DFT results

a-SiO<sub>2</sub>/largely crystalline HfO<sub>2</sub> stack with a dipole layer of 75% Sn/25% C oxide | r2SCAN (remark: a learned potential made the glass; the threshold shift missed its lab check) | ΔV<sub>T</sub> -0.004 V